transition-state theory on HSE06-D3(BJ)//r2SCAN+rVV10 gives the reaction O-Hf(OMe)3* + H2S → O-Hf(OMe)2(SH)* + MeOH (co-reactant's ligand exchange; following O-H* + Hf(OMe)4 → O-Hf(OMe)3* + MeOH; the grafted Hf is bonded to one O and one OH of the surface) on silanol-terminated SiO$_{2}$(101) in the α-cristobalite structure, α$_{OH}$ = 4.9 OH/nm² (single silanols only) (1.63 nm² slab cell) (remark: r2SCAN+rVV10 missed its lab check on barriers; the products lie above the transition state) a log10 of the number of barrier crossings per second per free site from the gas at 1 Torr, 100 °C of 4.2, a log10 of the number of barrier crossings per second per free site from the gas at 1 Torr, 200 °C of 3.7, a log10 of the number of barrier crossings per second per free site from the gas at 1 Torr, 300 °C of 3.4, a log10 of the number of barrier crossings per second per free site from the gas at 1 Torr, 400 °C of 3.2, a log10 of the surface reaction rate constant in s⁻¹, starting from the adsorbed state, at 100 °C of 9.3 and a log10 of the surface reaction rate constant in s⁻¹, starting from the adsorbed state, at 200 °C of 9.8. transition-state theory on r2SCAN+rVV10 gives the etch step (*Si)SiHCl2 + HCl(g) → *SiH + SiHCl3(g) (HCl breaking the last Si-Si back bond) on (111) surface of silicon with every outermost atom terminated by a single hydrogen atom (periodic slab with a lateral area of 1.15 nm²) (remark: this method missed its lab check on barriers) a decadic logarithm of the barrier-crossing frequency per vacant site in s⁻¹ from the gas at 1 Torr and 25 °C of -19.6, a decadic logarithm of the barrier-crossing frequency per vacant site in s⁻¹ from the gas at 1 Torr and 250 °C of -10.1, a decadic logarithm of the barrier-crossing frequency per vacant site in s⁻¹ from the gas at 1 Torr and 600 °C of -4.9, a log10 k (k in s⁻¹, reaction from the adsorbed state, 25 °C) of -13.7 and a log10 k (k in s⁻¹, reaction from the adsorbed state, 250 °C) of -3.0.